Calculated properties

## Ca$_{6}$Ni$_{2}$Au (Immm)
DFT (r2SCAN) results
imaginary part of the dielectric constant due to interband transitions at 3 eV: 5.0
imaginary part of the dielectric constant due to interband transitions at 5 eV: 3.2

## K$_{3}$NbBr$_{2}$Cl$_{6}$ (C2/m)
r2SCAN+rVV10 shifted to the HSE06 gap results
static refractive index n(0): 1.86
high-frequency dielectric constant: 3.47
n(589 nm): 2.17
optical anisotropy Δn in the long-wavelength limit: 0.054
birefringence (λ = 589 nm): 0.165
absorption threshold for vertical transitions at α = 1 μm⁻¹: 2.10 eV

## Cd$_{6}$TiO$_{8}$ (Fm$\bar{3}$m)
r2SCAN shifted to the HSE06 gap results
direct optical absorption coefficient α at λ = 589 nm: 0.0078 per μm
ideal solar cell efficiency for a 0.5 μm thick absorber with direct absorption only: 6.0 %

## C$_{9}$H$_{13}$NO$_{2}$S (P2$_{1}$)
r2SCAN+rVV10 results
elastic stiffness constant C$_{46}$: 0.6 GPa